- Mo4InS8 in #216: MACE-MPA-0 (machine-learned potential) bulk modulus K 95 GPa
- SnBi in #225: PET-OMat-S (machine-learned potential) bulk modulus K 49 GPa
- ordered PdGe0.5Si0.5 in #4: SevenNet-l3i5 (machine-learned potential) (remark: doubtful: it relaxed to a cell whose proportions differ from the given one's by over 8%) bulk modulus K 138 GPa
- CrCdTe2 in R3m: PET-OMat-S (machine-learned potential) bulk modulus K 38 GPa
- niobium monoxide in #221: LDA bulk modulus K 280 GPa
- InScO3 in P3m1: PBE+D3(BJ) bulk modulus K 105 GPa
- Ga2CCl2 in #164: rVV10 bulk modulus K 48 GPa
- ordered Cd0.5Hg0.5Se in #160: PBEsol bulk modulus K 52 GPa
- Ta2O4S in #12: PBEsol bulk modulus K 129 GPa
- FePd4 in R-3m: MACE-MPA-0 (machine-learned potential) bulk modulus K 153 GPa
- CdInAlO4 in #160: SevenNet-0+D3(BJ) (machine-learned potential) bulk modulus K 154 GPa
- RuGe in #221, in the RuSi lattice: MACE-MPA-0 (machine-learned potential) bulk modulus K 376 GPa